3C-SiC (F-43m), Cd on Si's site, charge -2 by HSE06 (partly with r²SCAN force constants) + T-matrix (remark: not checked against measurements; the defect's scattering is probably a little low; a weak resonance can come from the cell's size; from a small supercell, whose images affect the defect strongly) -> frequency of resonant phonon scattering 4.1 THz
diamond (carbon), Ca at a substitutional site, net charge -2 e by HSE06 (partly with r²SCAN force constants) + T-matrix (remark: not checked against measurements; from a small supercell, whose images affect the defect strongly) -> frequency of resonant phonon scattering 3.9 THz